Computed values

We ran LDA on polar orthorhombic (Pca21) Hf0.5Zr0.5O2 with Ba on 6.25% of the cation sites and W on 6.25% of the cation sites (stress-free, one quasi-random Hf14Zr14Ba2W2O64 cell, uniform polarization reversal with the polar and spacer layers swapping roles) (remark: the same calculation in r2SCAN+rVV10 missed its lab check; real films switch at far lower fields) and found that its intrinsic coercive field from the path's steepest slope (forward) is 7.3 MV/cm and its intrinsic coercive field from the path's steepest slope (backward) is 10.4 MV/cm. When Pca2₁ Hf0.25Zr0.75O2 with 12.5% Sc on cation sites, compensated by vacancies on 3.12% of O sites (stress-free, one quasi-random Zr21Hf7Sc4O62 cell, uniform polarization reversal with the polar and spacer layers swapping roles) is calculated with PBEsol (remark: the same calculation in r2SCAN+rVV10 missed its lab check; real films switch at far lower fields), the intrinsic coercive field from the path's steepest slope (forward) is 8.0 MV/cm and the intrinsic coercive field from the path's steepest slope (backward) is 3.6 MV/cm. We ran LDA on Sn-substituted Pca2₁ Hf0.5Zr0.5O2, 6.25% of cation sites ((001) film at +2% biaxial strain, one quasi-random Hf15Zr15Sn2O64 cell, uniform polarization reversal with oxygen crossing the cation planes, through Pbcm) (remark: the same calculation in r2SCAN+rVV10 missed its lab check; real films switch at far lower fields) and found that its intrinsic coercive field from the path's steepest slope (forward) is 14.9 MV/cm and its intrinsic coercive field from the path's steepest slope (backward) is 15.0 MV/cm. When wurtzite AlN with Y on 25% of the cation sites, with the dopants filling adjacent basal planes in turn (stress-free, Al36Y12N48 cell, uniform polarization reversal through the layered hexagonal structure) is calculated with r2SCAN (remark: the same calculation in r2SCAN+rVV10 missed its lab check; real films switch at far lower fields), the intrinsic coercive field from the path's steepest slope (forward) is 37.6 MV/cm and the intrinsic coercive field from the path's steepest slope (backward) is 37.8 MV/cm. When Pca2₁ Hf0.25Zr0.75O2 with 6.25% Y on cation sites, compensated by vacancies on 1.56% of O sites (stress-free, one quasi-random Zr23Hf7Y2O63 cell, uniform polarization reversal through the tetragonal structure) is calculated with r2SCAN (remark: the same calculation in r2SCAN+rVV10 missed its lab check; real films switch at far lower fields), the intrinsic coercive field from the path's steepest slope (forward) is 8.7 MV/cm and the intrinsic coercive field from the path's steepest slope (backward) is 6.9 MV/cm. We ran r²SCAN+rVV10 on polar orthorhombic (Pca21) HfO2 with La on 6.25% of the cation sites and compensating vacancies on 1.56% of the O sites ((001) film at 0% biaxial strain, one quasi-random Hf30La2O63 cell, uniform polarization reversal through the tetragonal structure) (remark: this method missed its lab check; the tetragonal structure is distorted; real films switch at far lower fields) and found that its intrinsic coercive field from the path's steepest slope (forward) is 13.8 MV/cm and its intrinsic coercive field from the path's steepest slope (backward) is 10.2 MV/cm. We ran LDA on Hf0.5Zr0.5O2 in the polar orthorhombic phase (space group Pca2_1, No. 29) with uncompensated V_O on 1.56% of O sites ((001) film at +2% biaxial strain, one quasi-random Hf16Zr16O63 cell, uniform polarization reversal with oxygen crossing the cation planes, through Pbcm) (remark: the same calculation in r2SCAN+rVV10 missed its lab check; real films switch at far lower fields) and found that its intrinsic coercive field from the path's steepest slope (forward) is 13.7 MV/cm and its intrinsic coercive field from the path's steepest slope (backward) is 13.7 MV/cm. When polar orthorhombic Hf0.5Zr0.5O2 (space group Pca2_1) with 6.25% of the cations replaced by La and 3.12% of the anions replaced by H (stress-free, one quasi-random Hf15Zr15La2O62H2 cell, uniform polarization reversal through the tetragonal structure) is calculated with PBEsol (remark: the same calculation in r2SCAN+rVV10 missed its lab check; real films switch at far lower fields), the intrinsic coercive field from the path's steepest slope (forward) is 13.0 MV/cm and the intrinsic coercive field from the path's steepest slope (backward) is 7.9 MV/cm. When (Be, Sn)-codoped w-AlN with Be on 8.33% and Sn on 8.33% of cation sites (stress-free, one quasi-random Al40Be4Sn4N48 cell, uniform polarization reversal through the layered hexagonal structure) is calculated with r2SCAN (remark: the same calculation in r2SCAN+rVV10 missed its lab check; real films switch at far lower fields), the intrinsic coercive field from the path's steepest slope (forward) is 27.7 MV/cm and the intrinsic coercive field from the path's steepest slope (backward) is 28.7 MV/cm. We ran LDA on wurtzite GaN with Be on 4.17% of the cation sites and Si on 4.17% of the cation sites (stress-free, one quasi-random Ga44Be2Si2N48 cell, uniform polarization reversal through the layered hexagonal structure) (remark: the same calculation in r2SCAN+rVV10 missed its lab check; real films switch at far lower fields) and found that its intrinsic coercive field from the path's steepest slope (forward) is 39.3 MV/cm and its intrinsic coercive field from the path's steepest slope (backward) is 39.4 MV/cm. When cation-codoped polar orthorhombic HfO2 containing Al (6.25% of cation sites) and W (3.12% of cation sites) (stress-free, one quasi-random Hf29Al2WO64 cell, uniform polarization reversal with oxygen crossing the cation planes, through Pbcm) is calculated with r2SCAN (remark: the same calculation in r2SCAN+rVV10 missed its lab check; real films switch at far lower fields), the intrinsic coercive field from the path's steepest slope (forward) is 17.4 MV/cm and the intrinsic coercive field from the path's steepest slope (backward) is 16.3 MV/cm. We ran r²SCAN+rVV10 on cation-codoped polar orthorhombic Hf0.5Zr0.5O2 containing Al (6.25% of cation sites) and Ta (6.25% of cation sites) ((001) film at -2% biaxial strain, one quasi-random Hf14Zr14Al2Ta2O64 cell, uniform polarization reversal with oxygen crossing the cation planes, through Pbcm) (remark: this method missed its lab check; real films switch at far lower fields) and found that its intrinsic coercive field from the path's steepest slope (forward) is 14.0 MV/cm and its intrinsic coercive field from the path's steepest slope (backward) is 14.4 MV/cm. When polar orthorhombic (Pca21) HfO2 with Mg on 6.25% of the cation sites and Nb on 12.5% of the cation sites (stress-free, one quasi-random Hf26Nb4Mg2O64 cell, uniform polarization reversal through the tetragonal structure) is calculated with LDA (remark: the same calculation in r2SCAN+rVV10 missed its lab check; the tetragonal structure is distorted; real films switch at far lower fields), the intrinsic coercive field from the path's steepest slope (forward) is 14.0 MV/cm and the intrinsic coercive field from the path's steepest slope (backward) is 15.4 MV/cm. When Pca2₁ Hf0.25Zr0.75O2 with 12.5% La on cation sites, compensated by vacancies on 3.12% of O sites (stress-free, one quasi-random Zr21Hf7La4O62 cell, uniform polarization reversal with oxygen crossing the cation planes, through Pbcm) is calculated with r2SCAN (remark: the same calculation in r2SCAN+rVV10 missed its lab check; the polar phase is strongly distorted; includes an atom's hop to another site; real films switch at far lower fields), the intrinsic coercive field from the path's steepest slope (forward) is 15.2 MV/cm and the intrinsic coercive field from the path's steepest slope (backward) is 16.3 MV/cm. We ran r2SCAN on La,Y-codoped polar orthorhombic (Pca2_1) HfO2 with La on 3.12% and Y on 3.12% of the cation sites and compensating vacancies on 1.56% of the O sites (stress-free, one quasi-random Hf30LaYO63 cell, uniform polarization reversal with the polar and spacer layers swapping roles) (remark: the same calculation in r2SCAN+rVV10 missed its lab check; another path to the same state is lower; real films switch at far lower fields) and found that its intrinsic coercive field from the path's steepest slope (forward) is 13.8 MV/cm and its intrinsic coercive field from the path's steepest slope (backward) is 12.1 MV/cm. We ran r²SCAN+rVV10 on polar orthorhombic (Pca21) Hf0.5Zr0.5O2 ((011) film at +2% biaxial strain, one quasi-random Hf16Zr16O64 cell, uniform polarization reversal with oxygen crossing the cation planes, through Pbcm) (remark: this method missed its lab check; real films switch at far lower fields) and found that its intrinsic coercive field from the path's steepest slope (forward) is 14.6 MV/cm and its intrinsic coercive field from the path's steepest slope (backward) is 14.9 MV/cm. When wurtzite AlN with Si on 6.25% of the cation sites and compensating vacancies on 2.08% of the cation sites ((0001) film at -3% biaxial strain, one quasi-random Al44Si3N48 cell, uniform polarization reversal through the layered hexagonal structure) is calculated with PBEsol (remark: the same calculation in r2SCAN+rVV10 missed its lab check; real films switch at far lower fields), the intrinsic coercive field from the path's steepest slope (forward) is 46.1 MV/cm and the intrinsic coercive field from the path's steepest slope (backward) is 46.3 MV/cm. We ran r²SCAN+rVV10 on polar orthorhombic (Pca21) ZrO2 ((011) film at 0% biaxial strain, uniform polarization reversal with oxygen crossing the cation planes, through Pbcm) (remark: this method missed its lab check; real films switch at far lower fields) and found that its intrinsic coercive field from the path's steepest slope (forward) is 14.0 MV/cm and its intrinsic coercive field from the path's steepest slope (backward) is 13.9 MV/cm. When cation-codoped polar orthorhombic Hf0.5Zr0.5O2 containing Ge (3.12% of cation sites) and Ce (3.12% of cation sites) (stress-free, one quasi-random Hf15Zr15GeCeO64 cell, uniform polarization reversal with the polar and spacer layers swapping roles) is calculated with r2SCAN (remark: the same calculation in r2SCAN+rVV10 missed its lab check; another path to the same state is lower; real films switch at far lower fields), the intrinsic coercive field from the path's steepest slope (forward) is 11.3 MV/cm and the intrinsic coercive field from the path's steepest slope (backward) is 11.0 MV/cm. When orthorhombic Pca2_1 HfO2:Ca (3.12% of cation sites) with compensating vacancies on 1.56% and additional uncompensated vacancies on 3.12% of the O sites (stress-free, one quasi-random Hf31CaO61 cell, uniform polarization reversal with oxygen crossing the cation planes, through Pbcm) is calculated with LDA (remark: the same calculation in r2SCAN+rVV10 missed its lab check; real films switch at far lower fields), the intrinsic coercive field from the path's steepest slope (forward) is 18.4 MV/cm and the intrinsic coercive field from the path's steepest slope (backward) is 17.1 MV/cm. When Pca2₁ HfO2 with 6.25% Gd on cation sites, compensated by vacancies on 1.56% of O sites ((001) film at -1% biaxial strain, one quasi-random Hf30Gd2O63 cell, uniform polarization reversal with the polar and spacer layers swapping roles) is calculated with LDA (remark: the same calculation in r2SCAN+rVV10 missed its lab check; real films switch at far lower fields), the intrinsic coercive field from the path's steepest slope (forward) is 13.9 MV/cm and the intrinsic coercive field from the path's steepest slope (backward) is 9.2 MV/cm. When (Ca, Zr)-codoped w-AlN with Ca on 16.7% and Zr on 16.7% of cation sites ((0001) film at +3% biaxial strain, one quasi-random Al32Ca8Zr8N48 cell, uniform polarization reversal through the layered hexagonal structure) is calculated with LDA (remark: the same calculation in r2SCAN+rVV10 missed its lab check; real films switch at far lower fields), the intrinsic coercive field from the path's steepest slope (forward) is 13.6 MV/cm and the intrinsic coercive field from the path's steepest slope (backward) is 13.5 MV/cm. When (Be, Ge)-codoped w-AlN with Be on 4.17% and Ge on 4.17% of cation sites (stress-free, one quasi-random Al44Be2Ge2N48 cell, uniform polarization reversal through the layered hexagonal structure) is calculated with LDA (remark: the same calculation in r2SCAN+rVV10 missed its lab check; real films switch at far lower fields), the intrinsic coercive field from the path's steepest slope (forward) is 28.7 MV/cm and the intrinsic coercive field from the path's steepest slope (backward) is 28.9 MV/cm. We ran LDA on Pca2₁ ZrO2 with 6.25% In on cation sites, compensated by vacancies on 1.56% of O sites ((001) film at -2% biaxial strain, one quasi-random Zr30In2O63 cell, uniform polarization reversal through the tetragonal structure) (remark: the same calculation in r2SCAN+rVV10 missed its lab check; real films switch at far lower fields) and found that its intrinsic coercive field from the path's steepest slope (forward) is 9.5 MV/cm and its intrinsic coercive field from the path's steepest slope (backward) is 9.2 MV/cm.